Calculated properties

## EuAcS2 (space group P4/mmm)
r2SCAN+rVV10 results
plasma frequency: 3.84 eV
rms Fermi velocity: 6.99 ×10⁵ m/s
resistivity times mean free path: 24.3 ×10⁻¹⁶ Ω m²
lowest plasma frequency: 3.60 eV
highest plasma frequency: 4.28 eV
resistivity times mean free path along best axis: 20.0 ×10⁻¹⁶ Ω m²

## Sc6TeSe2S3 (space group C2/m)
r2SCAN meta-GGA results
plasma frequency: 2.97 eV
rms Fermi velocity: 3.82 ×10⁵ m/s
resistivity times mean free path: 24.1 ×10⁻¹⁶ Ω m²
lowest plasma frequency: 1.74 eV
highest plasma frequency: 3.44 eV
resistivity times mean free path along best axis: 18.5 ×10⁻¹⁶ Ω m²

## monoclinic Y₄BeI₅ (space group C2/m)
r2SCAN+rVV10 results
plasma frequency: 1.45 eV
rms Fermi velocity: 2.98 ×10⁵ m/s
resistivity times mean free path: 73.5 ×10⁻¹⁶ Ω m²
lowest plasma frequency: 0.90 eV
highest plasma frequency: 2.12 eV
resistivity times mean free path along best axis: 37.5 ×10⁻¹⁶ Ω m²

## tetragonal BaCa₂LaRu (space group P4/mmm)
r2SCAN meta-GGA results
plasma frequency: 2.50 eV
rms Fermi velocity: 3.71 ×10⁵ m/s
resistivity times mean free path: 30.7 ×10⁻¹⁶ Ω m²
lowest plasma frequency: 2.17 eV
highest plasma frequency: 3.06 eV
resistivity times mean free path along best axis: 22.4 ×10⁻¹⁶ Ω m²

## hexagonal La₅Pb₃S (space group P6₃/mcm)
r2SCAN meta-GGA results
plasma frequency: 1.25 eV
rms Fermi velocity: 1.98 ×10⁵ m/s
resistivity times mean free path: 66.7 ×10⁻¹⁶ Ω m²
lowest plasma frequency: 1.09 eV
highest plasma frequency: 1.53 eV
resistivity times mean free path along best axis: 47.3 ×10⁻¹⁶ Ω m²

## FePd14Pt (space group Amm2)
r2SCAN meta-GGA results
plasma frequency: 4.41 eV
rms Fermi velocity: 3.19 ×10⁵ m/s
resistivity times mean free path: 10.7 ×10⁻¹⁶ Ω m²
lowest plasma frequency: 3.58 eV
highest plasma frequency: 4.85 eV
resistivity times mean free path along best axis: 9.33 ×10⁻¹⁶ Ω m²

## Ca2Ni3Sn (space group R-3m)
r2SCAN meta-GGA results
plasma frequency: 4.17 eV
rms Fermi velocity: 4.53 ×10⁵ m/s
resistivity times mean free path: 13.8 ×10⁻¹⁶ Ω m²
lowest plasma frequency: 3.41 eV
highest plasma frequency: 5.37 eV
resistivity times mean free path along best axis: 9.00 ×10⁻¹⁶ Ω m²

## Zr3TlS (space group Cmcm)
r2SCAN meta-GGA results
plasma frequency: 3.09 eV
rms Fermi velocity: 3.50 ×10⁵ m/s
resistivity times mean free path: 18.9 ×10⁻¹⁶ Ω m²
lowest plasma frequency: 2.36 eV
highest plasma frequency: 4.08 eV
resistivity times mean free path along best axis: 11.7 ×10⁻¹⁶ Ω m²

## cubic ScMgNi₄ (space group F4̄3m)
r2SCAN meta-GGA results
plasma frequency: 3.94 eV
rms Fermi velocity: 3.56 ×10⁵ m/s
resistivity times mean free path: 11.6 ×10⁻¹⁶ Ω m²

## Ba8Rh2Ag (space group C2/m)
r2SCAN meta-GGA results
plasma frequency: 1.68 eV
rms Fermi velocity: 2.69 ×10⁵ m/s
resistivity times mean free path: 49.9 ×10⁻¹⁶ Ω m²
lowest plasma frequency: 1.29 eV
highest plasma frequency: 2.07 eV
resistivity times mean free path along best axis: 31.9 ×10⁻¹⁶ Ω m²

## MgAgSn2 (space group P4/mmm)
r2SCAN meta-GGA results
plasma frequency: 7.81 eV
rms Fermi velocity: 12.4 ×10⁵ m/s
resistivity times mean free path: 10.7 ×10⁻¹⁶ Ω m²
lowest plasma frequency: 7.46 eV
highest plasma frequency: 7.98 eV
resistivity times mean free path along best axis: 10.4 ×10⁻¹⁶ Ω m²

## AgCuSe2 (space group C2/m)
r2SCAN meta-GGA results
plasma frequency: 2.85 eV
rms Fermi velocity: 5.29 ×10⁵ m/s
resistivity times mean free path: 34.7 ×10⁻¹⁶ Ω m²
lowest plasma frequency: 1.48 eV
highest plasma frequency: 3.40 eV
resistivity times mean free path along best axis: 25.7 ×10⁻¹⁶ Ω m²

## tetragonal La₂Ni₄ZnGe₃ (space group P4̄m2)
r2SCAN meta-GGA results
plasma frequency: 3.78 eV
rms Fermi velocity: 4.14 ×10⁵ m/s
resistivity times mean free path: 14.9 ×10⁻¹⁶ Ω m²
lowest plasma frequency: 2.97 eV
highest plasma frequency: 4.13 eV
resistivity times mean free path along best axis: 12.4 ×10⁻¹⁶ Ω m²

## orthorhombic Mg₂PdIn₅ (space group Cmcm)
r2SCAN meta-GGA results
plasma frequency: 5.80 eV
rms Fermi velocity: 9.26 ×10⁵ m/s
resistivity times mean free path: 14.5 ×10⁻¹⁶ Ω m²
lowest plasma frequency: 4.18 eV
highest plasma frequency: 7.36 eV
resistivity times mean free path along best axis: 9.45 ×10⁻¹⁶ Ω m²

## monoclinic Pd₂TiTe₆ (space group C2/m)
r2SCAN+rVV10 results
plasma frequency: 2.49 eV
rms Fermi velocity: 3.29 ×10⁵ m/s
resistivity times mean free path: 28.6 ×10⁻¹⁶ Ω m²
lowest plasma frequency: 2.10 eV
highest plasma frequency: 2.88 eV
resistivity times mean free path along best axis: 24.1 ×10⁻¹⁶ Ω m²

## Y4PtTe2Se (space group P2/m)
r2SCAN+rVV10 results
plasma frequency: 2.41 eV
rms Fermi velocity: 3.44 ×10⁵ m/s
resistivity times mean free path: 31.6 ×10⁻¹⁶ Ω m²
lowest plasma frequency: 2.01 eV
highest plasma frequency: 2.72 eV
resistivity times mean free path along best axis: 25.2 ×10⁻¹⁶ Ω m²

## orthorhombic Ba₃Au₂In₉ (space group Immm)
r2SCAN meta-GGA results
plasma frequency: 3.45 eV
rms Fermi velocity: 5.81 ×10⁵ m/s
resistivity times mean free path: 25.4 ×10⁻¹⁶ Ω m²
lowest plasma frequency: 3.30 eV
highest plasma frequency: 3.68 eV
resistivity times mean free path along best axis: 21.6 ×10⁻¹⁶ Ω m²

## tetragonal TiTa₂Ru (space group I4/mmm)
r2SCAN meta-GGA results
plasma frequency: 5.03 eV
rms Fermi velocity: 5.04 ×10⁵ m/s
resistivity times mean free path: 10.5 ×10⁻¹⁶ Ω m²
lowest plasma frequency: 3.12 eV
highest plasma frequency: 5.75 eV
resistivity times mean free path along best axis: 8.12 ×10⁻¹⁶ Ω m²

## orthorhombic YRhGa₂ (space group Cmcm)
r2SCAN meta-GGA results
plasma frequency: 4.77 eV
rms Fermi velocity: 4.99 ×10⁵ m/s
resistivity times mean free path: 11.8 ×10⁻¹⁶ Ω m²
lowest plasma frequency: 4.45 eV
highest plasma frequency: 5.26 eV
resistivity times mean free path along best axis: 10.3 ×10⁻¹⁶ Ω m²

## tetragonal Ag₄Zn₅Ga (space group P4/mmm)
r2SCAN meta-GGA results
plasma frequency: 8.17 eV
rms Fermi velocity: 12.0 ×10⁵ m/s
resistivity times mean free path: 9.69 ×10⁻¹⁶ Ω m²
lowest plasma frequency: 7.91 eV
highest plasma frequency: 8.30 eV
resistivity times mean free path along best axis: 9.14 ×10⁻¹⁶ Ω m²

## orthorhombic V₄MoCr₃ (space group Pmmm)
r2SCAN meta-GGA results
plasma frequency: 5.44 eV
rms Fermi velocity: 3.84 ×10⁵ m/s
resistivity times mean free path: 7.30 ×10⁻¹⁶ Ω m²
lowest plasma frequency: 4.29 eV
highest plasma frequency: 6.46 eV
resistivity times mean free path along best axis: 5.15 ×10⁻¹⁶ Ω m²

## monoclinic Ti₂Rh₂Zn₃ (space group C2/m)
r2SCAN meta-GGA results
plasma frequency: 2.86 eV
rms Fermi velocity: 3.39 ×10⁵ m/s
resistivity times mean free path: 21.9 ×10⁻¹⁶ Ω m²
lowest plasma frequency: 2.75 eV
highest plasma frequency: 3.05 eV
resistivity times mean free path along best axis: 20.0 ×10⁻¹⁶ Ω m²

## monoclinic MnPd₆In₃ (space group P2₁/m)
r2SCAN meta-GGA results
plasma frequency: 4.46 eV
rms Fermi velocity: 6.38 ×10⁵ m/s
resistivity times mean free path: 16.7 ×10⁻¹⁶ Ω m²
lowest plasma frequency: 3.45 eV
highest plasma frequency: 5.63 eV
resistivity times mean free path along best axis: 10.9 ×10⁻¹⁶ Ω m²

## triclinic Rh₂Zn₁₃ (space group P1̄)
r2SCAN meta-GGA results
plasma frequency: 4.61 eV
rms Fermi velocity: 6.57 ×10⁵ m/s
resistivity times mean free path: 16.3 ×10⁻¹⁶ Ω m²
lowest plasma frequency: 4.22 eV
highest plasma frequency: 5.03 eV
resistivity times mean free path along best axis: 13.9 ×10⁻¹⁶ Ω m²